crystal; symmetry; system; method; calculated minimum direct band gap [eV]
Sc3GaO6; #146; -1.5% isotropic strain within the (11-20) plane; PBEsol0; 6.994
YScO3; P3m1; -; B3LYP; 5.894
HfSnS4; P-3m1; -; PBE0; 3.267
defect chalcopyrite CdAl2Te4; I-4; -; LDA; 1.726
Al4PBi2Sb; #25; -; HSE06; 0.903
SrCaSn; Pnma; -; PBEsol; 0.310
HfZrO4; #50; -; PBEsol; 4.325
K2SnTe3; Cmce; -0.75% biaxial strain in the (010) plane; GLLB-SC; 1.975